{"compound": "CoPSe", "space_group": "P2_1/c, monoclinic", "system": "at 6 GPa", "method": "HSE06", "computed direct gap Eg,dir [eV]": 1.581}
{"compound": "C4H8N2S2", "space_group": "C2/c, monoclinic", "method": "rVV10", "computed direct gap Eg,dir [eV]": 3.574}
{"compound": "Pb2ScBiO6", "space_group": "Fm-3m", "system": "on the lattice of Ba2ScBiO6", "method": "TPSS", "computed direct gap Eg,dir [eV]": 1.750}
{"compound": "RbMg3CdP3", "space_group": "Pmm2, orthorhombic", "method": "WC", "computed direct gap Eg,dir [eV]": 1.426}
{"compound": "ordered KBr0.5I0.5", "space_group": "P4/mmm, tetragonal", "method": "r2SCAN0", "computed direct gap Eg,dir [eV]": 6.170}
{"compound": "RbKBa2Sb2", "space_group": "P-6m2", "system": "on the lattice of CsKBa2Sb2", "method": "r2SCAN+SOC", "computed direct gap Eg,dir [eV]": 0.896}
{"compound": "CS2", "space_group": "Cmce, orthorhombic", "system": "-0.8% biaxial strain in the (001) plane", "method": "HSE06+D3", "computed direct gap Eg,dir [eV]": 4.272, "median optical transition energy [eV]": 5.287}
{"compound": "AsS", "space_group": "C2/c, monoclinic", "system": "at 4.5 GPa", "method": "HSE06+D3(BJ)", "computed direct gap Eg,dir [eV]": 1.999}